We ran r2SCAN on complex of one oxygen vacancy and 2 fluorine atoms near the a-Al<sub>2</sub>O<sub>3</sub>/a-InGaZn<sub>4</sub>O<sub>7</sub> interface (5.2 angstroms inside the Al<sub>2</sub>O<sub>3</sub> (amorphous) from interface 1) (remark: one site in one model; shallow levels aren't counted; includes a wider rearrangement of the stack) and found that its stable charge state across the a-InGaZn<sub>4</sub>O<sub>7</sub> band gap is 0.00 e. We ran r2SCAN on an O vacancy with added H near the interface of amorphous HfO2 on amorphous InGaZn4O7 (2.7 Å into the amorphous InGaZn4O7 from interface 1) (remark: one site in one model; shallow levels aren't counted; the passivant doesn't stay bonded at the defect; includes a wider rearrangement of the stack) and found that its stable charge state across the a-InGaZn<sub>4</sub>O<sub>7</sub> band gap is 3 e.